Simulation summary

With r2SCAN on HSE06 geometries, we obtain for interstitial O next to interstitial O in bixbyite In2O3 in Ia-3 (charge +1, spin 1/2, about C1 symmetry, nucleus: In with 6 O at 2.09 to 2.23 Å, 2.2 Å from the atom with the most spin) a ¹¹⁵In nuclear quadrupole coupling constant of 205 MHz and a N↑ − N↓ in the atom's Voronoi cell of -0.003 electrons.
Calculations on the Hf_In-V_In complex in GaInO₄Zn in P2/m, #10 (Ga and Zn ordered in rows, charge -1, spin 1/2, on the In site with 6 O at a mean 2.19 Å and the In site with 6 O at a mean 2.19 Å, about C1 symmetry, nucleus: In with 6 O at 2.13 to 2.21 Å, 5.06 Å from the atom with the most spin) with HSE (remark: the sign means little, as η is near 1) yield a ¹¹⁵In nuclear quadrupole coupling constant of 154 MHz and an EFG asymmetry parameter η of 0.94.